Computed values

Q: What does LAK give for CaMg₂PBi (space group No. 156) (+2.4% equibiaxial strain in (112̄0))?
A: The atomic volume is 27.0 Å³/atom.